Computed values

* ThAl2Si2 (P4/mmm), (102) surface: r²SCAN activation barrier Ea for H2(ads) dissociation calculated with the r2SCAN functional 0.80 eV, dissociative adsorption barrier of gas-phase H2 (r2SCAN) 0.66 eV, energy of dissociatively adsorbed H2 with adjacent fragments, using the r²SCAN functional 0.06 eV, energy of the H2 dissociation transition state with the r2SCAN functional 0.66 eV, non-dissociative H2 adsorption energy with the r2SCAN functional -0.14 eV
* Gd3SnC (1 0 0) (Pm-3m): r²SCAN activation barrier Ea for H2(ads) dissociation calculated with the r2SCAN functional 0.05 eV, dissociative adsorption barrier of gas-phase H2 (r2SCAN) 0.00 eV, energy of dissociatively adsorbed H2 with adjacent fragments, using the r²SCAN functional -2.69 eV, energy of the H2 dissociation transition state with the r2SCAN functional -0.13 eV, non-dissociative H2 adsorption energy with the r2SCAN functional -0.18 eV
* EuTiN2 (0 0 1) (Pmmn): r²SCAN activation barrier Ea for H2(ads) dissociation calculated with the r2SCAN functional 0.12 eV, dissociative adsorption barrier of gas-phase H2 (r2SCAN) 0.02 eV, energy of dissociatively adsorbed H2 with adjacent fragments, using the r²SCAN functional -0.36 eV, energy of the H2 dissociation transition state with the r2SCAN functional 0.02 eV, non-dissociative H2 adsorption energy with the r2SCAN functional -0.10 eV
* C40 tantalum disilicide (0001) (P6222): r²SCAN (remark: on (0001), nearest to Ta) activation barrier Ea for H2(ads) dissociation calculated with the r2SCAN functional 0.14 eV, energy of the H2 dissociation transition state with the r2SCAN functional -0.46 eV
* GdRhSi3 (I4mm), (001) surface: r²SCAN activation barrier Ea for H2(ads) dissociation calculated with the r2SCAN functional 0.48 eV, dissociative adsorption barrier of gas-phase H2 (r2SCAN) 0.40 eV, energy of dissociatively adsorbed H2 with adjacent fragments, using the r²SCAN functional 0.37 eV, energy of the H2 dissociation transition state with the r2SCAN functional 0.40 eV, non-dissociative H2 adsorption energy with the r2SCAN functional -0.08 eV